Calculated properties

splitting of LiBr(g) into atomic lithium and atomic bromine by PBE0-D3(BJ)//ωB97X-D3(BJ) (remark: not checked against measurements) → bond dissociation energy at 0 K 4.06 eV
gas-phase dissociation ZrF4(SMe2) → ZrF4 + Me2S by B2GP-PLYP-D3(BJ)//ωB97X-D3(BJ) (remark: not checked against measurements) → bond dissociation energy at 0 K 0.81 eV
gas-phase dissociation BMe(OMe) → B(OMe) + CH3 by ωB97M-V//ωB97X-D3(BJ) (remark: not checked against measurements) → bond dissociation energy at 0 K 2.28 eV
gas-phase dissociation MnMe(CO)3 → Mn(CO)3 + CH3 by PBE0-D3(BJ)//ωB97X-D3(BJ) (remark: not checked against measurements; the double hybrid and the other functionals disagree; a ground state's spin is unsure) → bond dissociation energy at 0 K 1.86 eV
cleavage of the SiH2–CF3 bond in gas-phase SiH2(CF3) by r²SCAN-D4//ωB97X-D3(BJ) (remark: not checked against measurements) → bond dissociation energy at 0 K 2.76 eV
reaction GeFBr2(g) → GeFBr(g) + Br(g) by CCSD(T)//ωB97X-D3(BJ) (remark: not checked against measurements) → bond dissociation energy at 0 K 1.26 eV
reaction MoCl5(NCO)(g) → MoCl4(NCO)(g) + Cl(g) by B2GP-PLYP-D3(BJ)//ωB97X-D3(BJ) (remark: not checked against measurements) → bond dissociation energy at 0 K 1.73 eV
reaction OsO2F2(g) → OsOF2(g) + O(g) by ωB97M-V//ωB97X-D3(BJ) (remark: not checked against measurements) → bond dissociation energy at 0 K 4.43 eV
reaction InF2Cl(g) → InFCl(g) + F(g) by ωB97M-V//ωB97X-D3(BJ) (remark: not checked against measurements) → bond dissociation energy at 0 K 4.43 eV
the gas-phase dissociation SbFCl → SbF + Cl by B2GP-PLYP-D3(BJ)//ωB97X-D3(BJ) (remark: not checked against measurements) → bond dissociation energy at 0 K 3.28 eV
the gas-phase dissociation Sn(O2CH) → Sn + O2CH by PBE0-D3(BJ)//ωB97X-D3(BJ) (remark: not checked against measurements; an atom's spin-orbit lowering may be too small) → bond dissociation energy at 0 K 3.98 eV
reaction WO(NH2)(g) → W(NH2)(g) + O(g) by B2GP-PLYP-D3(BJ)//ωB97X-D3(BJ) (remark: not checked against measurements; a ground state's spin is unsure) → bond dissociation energy at 0 K 7.54 eV
gas-phase dissociation GaCpMe → GaCp + CH3 by r²SCAN-D4//ωB97X-D3(BJ) (remark: not checked against measurements) → bond dissociation energy at 0 K 0.27 eV
reaction ZrF3(NH2)(g) → ZrF2(NH2)(g) + F(g) by B2GP-PLYP-D3(BJ)//ωB97X-D3(BJ) (remark: not checked against measurements) → bond dissociation energy at 0 K 6.67 eV
reaction GaCl2Br(g) → GaCl2(g) + Br(g) by ωB97M-V//ωB97X-D3(BJ) (remark: not checked against measurements) → bond dissociation energy at 0 K 3.46 eV
reaction CoOF(g) → CoO(g) + F(g) by ωB97M-V//ωB97X-D3(BJ) (remark: not checked against measurements) → bond dissociation energy at 0 K 4.92 eV
gas-phase dissociation SnMe3F → SnMe3 + F by B2GP-PLYP-D3(BJ)//ωB97X-D3(BJ) (remark: not checked against measurements) → bond dissociation energy at 0 K 5.30 eV
the gas-phase dissociation SiH3(dmae) → SiH2(dmae) + H, dmae: 2-dimethylaminoethoxo by CCSD(T)//ωB97X-D3(BJ) (remark: not checked against measurements) → bond dissociation energy at 0 K 3.86 eV
cleavage of the Fe(C2H4)(CO)3–CO bond in gas-phase Fe(C2H4)(CO)4 by PBE0-D3(BJ)//ωB97X-D3(BJ) (remark: not checked against measurements; the double hybrid and the other functionals disagree; a ground state's spin is unsure) → bond dissociation energy at 0 K 1.41 eV
the gas-phase dissociation YH(OMe)2 → YH(OMe) + OCH3 by CCSD(T)//ωB97X-D3(BJ) (remark: not checked against measurements) → bond dissociation energy at 0 K 5.04 eV
the gas-phase dissociation SnH3(NMe2) → SnH3 + NMe2 by CCSD(T)//ωB97X-D3(BJ) (remark: not checked against measurements) → bond dissociation energy at 0 K 2.63 eV
reaction CoCl(CO)2(g) → Co(CO)2(g) + Cl(g) by CCSD(T)//ωB97X-D3(BJ) (remark: not checked against measurements) → bond dissociation energy at 0 K 3.67 eV
gas-phase dissociation CuH(dmap) → Cu(dmap) + H, dmap: 1-dimethylamino-2-propoxo by PBE0-D3(BJ)//ωB97X-D3(BJ) (remark: not checked against measurements; the double hybrid and the other functionals disagree) → bond dissociation energy at 0 K 2.38 eV
the gas-phase dissociation InBr2 → InBr + Br by CCSD(T)//ωB97X-D3(BJ) (remark: not checked against measurements) → bond dissociation energy at 0 K 1.35 eV